formula & space group & system & method & remark & result & experimental value \\
\hline
Rb$_2$PdSe$_2$ & Immm & - & GGA-PBEsol & - & volume 29 Å³ per atom & - \\
HgCd2Se3 & Cc & - & GGA-PBEsol & - & volume 28 Å³ per atom & - \\
chalcopyrite MgSiAs2 & I-42d & at 0.5 GPa & r2SCAN+D3(BJ)-ATM & without LO-TO splitting & highest zone-center phonon 401 cm⁻¹ & - \\
Mg$_3$Cu$_4$Al & P4/mmm & - & r2SCAN meta-GGA & - & density of states within about 0.2 eV of the Fermi level 0.255 states/eV per atom & - \\
Ge$_2$Sn$_4$Se$_5$Te & P3m1 & (11$\bar{2}$0) in-plane biaxial strain of -1.5%, no out-of-plane cell relaxation & SevenNet-l3i5 (machine-learned potential) & without LO-TO splitting & highest zone-center phonon 178 cm⁻¹ & - \\
VP$_4$ & C2/c & (100) biaxial strain, ε = -2.4% & PET-OMat-S (machine-learned potential) & without LO-TO splitting & highest zone-center phonon 481 cm⁻¹ & - \\
Zr$_3$Sc$_2$Zn & P4/mmm & - & HSE06 hybrid DFT & - & volume 22 Å³ per atom & - \\
S & C2221 & -1.5% biaxial strain in the (001) plane & HSE06+D3 & - & calculated band gap 2.9 eV & unstrained S (native sulfur, Fddd): band gap 2.6 eV (approximate) \\